{"formula": "trigonal Ga2AlPSb2", "sg": "P3m1, no. 156", "case": "Ge substitutional on Sb (next to 1 Al and 3 Ga), 1 of 8 replaced", "xc": "r²SCAN", "density of states within about 0.4 eV of the Fermi level [states/eV per atom]": 0.151}